Calculated properties

K4U5O15(TeO3)2 (P-1) by DFT (r2SCAN) -> density 5.87 g/cm³, energy above competing phases -3 meV/atom, cohesive energy 5.71 eV/atom
sodium manganese tin sulfide Na2MnSnS4 (C2) by r2SCAN+rVV10 -> density 3.16 g/cm³, energy above competing phases 44 meV/atom, cohesive energy 3.71 eV/atom
Ge2Te3 (C2) by r2SCAN+rVV10 -> density 5.19 g/cm³, energy above competing phases 27 meV/atom, cohesive energy 3.15 eV/atom
Cs4P2Se9 (C2/c) by DFT (r2SCAN) -> density 3.95 g/cm³, energy above competing phases -6 meV/atom, cohesive energy 2.99 eV/atom
zirconium triselenide (P21/m) by r2SCAN+rVV10 -> density 5.64 g/cm³, energy above competing phases -61 meV/atom, cohesive energy 4.75 eV/atom
karrooite (MgTi2O5) (Cmcm) by r2SCAN+rVV10 -> density 3.68 g/cm³, energy above competing phases 8 meV/atom, cohesive energy 6.55 eV/atom [measured: density = 3.58 g/cm³]
MgFeGe2O6 (C2/c) by r2SCAN+U -> density 4.76 g/cm³, energy above competing phases -1 meV/atom
Ta2V2C3 (C2/m) by DFT (r2SCAN) -> density 10.47 g/cm³, energy above competing phases 1 meV/atom, states at Fermi level 0.51 per eV per atom
WSi (P4/nmm) by DFT (r2SCAN) -> density 12.58 g/cm³, energy above competing phases 6 meV/atom, cohesive energy 6.55 eV/atom, states at Fermi level 0.19 per eV per atom
Cu2HgSiSe3S (Cm) by DFT (r2SCAN) -> density 5.99 g/cm³, energy above competing phases 11 meV/atom, cohesive energy 3.32 eV/atom
Ba2Mg(BO3)2 (R-3m) by DFT (r2SCAN) -> density 5.05 g/cm³, energy above competing phases -31 meV/atom, cohesive energy 6.19 eV/atom
intermetallic Ni3Pd4 (R-3m) by DFT (r2SCAN) -> density 10.62 g/cm³, energy above competing phases 30 meV/atom, cohesive energy 4.32 eV/atom, states at Fermi level 0.42 per eV per atom
LiPd2PtB (P-62m) by DFT (r2SCAN) -> density 10.37 g/cm³, energy above competing phases 3 meV/atom, cohesive energy 4.76 eV/atom, states at Fermi level 0.25 per eV per atom
Sn5SbTe4 (R-3m) by r2SCAN+rVV10 -> density 6.62 g/cm³, energy above competing phases 14 meV/atom, cohesive energy 3.23 eV/atom, states at Fermi level 0.35 per eV per atom
BaZnOTe (P63mc) by DFT (r2SCAN) -> density 5.55 g/cm³, energy above competing phases 36 meV/atom, cohesive energy 4.00 eV/atom
aluminum tetraoxycarbide (Cmc21) by r2SCAN+rVV10 -> density 2.76 g/cm³, energy above competing phases 26 meV/atom, cohesive energy 6.31 eV/atom